Calculated properties

BaBrO2(ClO2) (Cm) | HSE06, on the structure from r2SCAN, of the electrons alone, at long wavelengths | birefringence Δn calculated with HSE06: 0.285 | refractive index n (HSE06): 1.729
TiWB2O8 (I-4m2) | HSE06, on the structure from r2SCAN, of the electrons alone, at long wavelengths | birefringence Δn calculated with HSE06: 0.004 | refractive index n (HSE06): 2.317
NaBi(CO3)2 (R-3) | HSE06, on the structure from r2SCAN, of the electrons alone, at long wavelengths | birefringence Δn calculated with HSE06: 0.331 | refractive index n (HSE06): 1.788
cubic LiZnSb | HSE06, on the structure from r2SCAN+rVV10, of the electrons alone, at long wavelengths | birefringence Δn calculated with HSE06: 0.000 | refractive index n (HSE06): 3.695
Li4Br3Cl (R-3m) | HSE06, on the structure from r2SCAN+rVV10, of the electrons alone, at long wavelengths | birefringence Δn calculated with HSE06: 0.006 | refractive index n (HSE06): 1.782
ScOCl (Pmmn) | HSE06, on the structure from r2SCAN, of the electrons alone, at long wavelengths | birefringence Δn calculated with HSE06: 0.174 | refractive index n (HSE06): 1.776
LiSb(CO3)2 (R-3) | HSE06, on the structure from r2SCAN, of the electrons alone, at long wavelengths | birefringence Δn calculated with HSE06: 0.373 | refractive index n (HSE06): 1.933
TiMoB2O8 (I-4m2) | HSE06, on the structure from r2SCAN, of the electrons alone, at long wavelengths | birefringence Δn calculated with HSE06: 0.016 | refractive index n (HSE06): 2.463